DFT results

Compound & Symmetry & Case & Theory & Remark & Largest orbital moment on one atom, in size [μB] \\
\hline
Heusler TiFe2Ga (110) surface & - & film thickness 8.1 Å & PBEsol+SOC & doubtful & 0.072 \\
Be8PO7 & Cm, #8 & well-separated dopants & PBEsol+SOC & doubtful & 0.001 \\
HoH2O2Cl (010) surface & P21/m, #11 & film thickness 3.6 Å & PBEsol+SOC & doubtful: differences from other cells or methods may come from unequal k-meshes, smearings or other settings & 3.415 \\
6H hexagonal perovskite Ba3SrTa2O9 & - & neutral tantalum vacancy, 30-atom simulation cell & PBEsol+SOC & - & 0.001 \\